Crystal, Space group, Case, Method, Remark, Result
In3GaAs3Sb, Pmm2, "V_Sb[0], 32-atom supercell", BLYP, "doubtful: the moment doesn't fit the electron count, so bands are partly filled on this k-mesh", net magnetic moment of the simulation cell (spin only) 0.647 μ_B; largest atomic spin magnetic moment 0.122 μ_B
SrSiO3, Pm-3m, "Lu_Sr, on 1 of 8 sublattice sites", DFT (r2SCAN), doubtful, net magnetic moment of the simulation cell (spin only) 0.407 μ_B; largest atomic spin magnetic moment 0.034 μ_B
In5Ga3P4As4, Cm, "Ru_Ga (site 2 of 3), on 1 of 6 sublattice sites", DFT-PBEsol, "doubtful: the moment doesn't fit the electron count, so bands are partly filled on this k-mesh", net magnetic moment of the simulation cell (spin only) 0.555 μ_B; largest atomic spin magnetic moment 0.204 μ_B
SrMnTeO6, P312, "O_i[0], 27-atom supercell", LDA+U, -, net magnetic moment of the simulation cell (spin only) 8.999 μ_B; largest atomic spin magnetic moment 3.085 μ_B
Ca4Sn3GeN8, R-3m, "In_Sn, on 1 of 6 sublattice sites", DFT (LDA), doubtful, net magnetic moment of the simulation cell (spin only) 0.351 μ_B; largest atomic spin magnetic moment 0.049 μ_B
SiGe, P1, "neutral Ge vacancy (site 3 of 7), 28-atom cell", DFT (LDA), doubtful, net magnetic moment of the simulation cell (spin only) 0.221 μ_B; largest atomic spin magnetic moment 0.119 μ_B
C40 MoSi2, -, "Mn_Si, on 1 of 18 sublattice sites", mBJ, "doubtful: the moment doesn't fit the electron count, so bands are partly filled on this k-mesh", net magnetic moment of the simulation cell (spin only) 3.944 μ_B; largest atomic spin magnetic moment 3.108 μ_B
Hf3SiO8, P-43m, "Sb_Si, on 1 of 4 sublattice sites", r2SCAN+D3(BJ), -, net magnetic moment of the simulation cell (spin only) 1 μ_B; largest atomic spin magnetic moment 0.204 μ_B
Ba2VN3, Cmcm, "S_N (6-fold site), on 1 of 18 sublattice sites", DFT-PBEsol, "doubtful: the moment doesn't fit the electron count, so bands are partly filled on this k-mesh", net magnetic moment of the simulation cell (spin only) 0.662 μ_B; largest atomic spin magnetic moment 0.116 μ_B
BaSn2F5I, Pmma, "neutral F vacancy (site 2 of 3), 36-atom cell", DFT (r2SCAN), -, net magnetic moment of the simulation cell (spin only) 1 μ_B; largest atomic spin magnetic moment 0.054 μ_B
RhCo8, I4/mmm, "Rh_Co[0] (next to 11 Co and 1 Rh), 27-atom supercell", DFT-PBEsol, doubtful, net magnetic moment of the simulation cell (spin only) 39.55 μ_B
CsMnBiCl6, P312, "Cl_i[0], 27-atom supercell", rVV10+U, -, net magnetic moment of the simulation cell (spin only) 14 μ_B; largest atomic spin magnetic moment 4.599 μ_B
CsF2, I4/mmm, "Cs_i[0], 30-atom supercell", EV93, -, net magnetic moment of the simulation cell (spin only) 0.999 μ_B; largest atomic spin magnetic moment 0.436 μ_B
SiS2, -, "Ga_Si in a sheet, with 6.25% gallium", r2SCAN+rVV10, doubtful, net magnetic moment of the simulation cell (spin only) 1 μ_B
Nb2O5, C2/m, "Co substituting for Nb, 25% Co", vdW-DF-cx, -, net magnetic moment of the simulation cell (spin only) 2 μ_B; largest atomic spin magnetic moment 1.069 μ_B
scheelite-type ZrSiO4, -, "Cu_Si, on 1 of 4 sublattice sites", LDA+U, -, net magnetic moment of the simulation cell (spin only) 1 μ_B; largest atomic spin magnetic moment 0.164 μ_B
CsRbMgSn, Amm2, "neutral Mg vacancy, 32-atom cell", DFT (LDA), "doubtful: the moment doesn't fit the electron count, so bands are partly filled on this k-mesh", net magnetic moment of the simulation cell (spin only) 0.591 μ_B; largest atomic spin magnetic moment 0.305 μ_B
CsHS, I4/m, "Bi_S, on 1 of 8 sublattice sites", hybrid DFT (HSE06), -, net magnetic moment of the simulation cell (spin only) 1 μ_B; largest atomic spin magnetic moment 0.425 μ_B
CaCu3Sn4O12, Im-3, "V_Cu[0], 40-atom supercell", DFT (LDA), "doubtful: the run may have ended in a false, metastable or unconverged electronic or spin state", net magnetic moment of the simulation cell (spin only) 0.000 μ_B; largest atomic spin magnetic moment 0.000 μ_B
Mg2PN3, Cmc21, "Re_Mg, on 1 of 16 sublattice sites", WC, -, net magnetic moment of the simulation cell (spin only) 3 μ_B
Rb2CoS2, Ibam, "Cs substituting for Rb, 1 in 12", mTASK, "not the ground state; doubtful: the run may have ended in a false, metastable or unconverged electronic or spin state", net magnetic moment of the simulation cell (spin only) 17.9 μ_B; largest atomic spin magnetic moment 2.612 μ_B
In5AlAs6, P31m, "V_In[0] (site 1 of 2), 36-atom supercell", DFT-PBEsol, "doubtful: the moment doesn't fit the electron count, so bands are partly filled on this k-mesh", net magnetic moment of the simulation cell (spin only) 0.501 μ_B; largest atomic spin magnetic moment 0.052 μ_B
K2Cr3O10, P21/c, "V_O[0] (site 4 of 10), 60-atom supercell", AM05+SOC, -, net magnetic moment of the simulation cell (spin only) 1.999 μ_B; largest atomic spin magnetic moment 0.919 μ_B; maximum absolute site-resolved orbital moment m_orb 0.031 μ_B
MnPtNi2N, P4/mmm, "Cu_Mn, on 1 of 8 sublattice sites", HISS, -, net magnetic moment of the simulation cell (spin only) 3.228 μ_B; largest atomic spin magnetic moment 3.731 μ_B